monoclinic In2Ga3AlN6 (space group Pm, #6), +1.5% isotropic strain within the (001) plane by DFT (PBE) → strain energy Es 5.521 meV atom⁻¹, average in-plane stress (σxx + σyy)/2 (tensile > 0) 4.598 GPa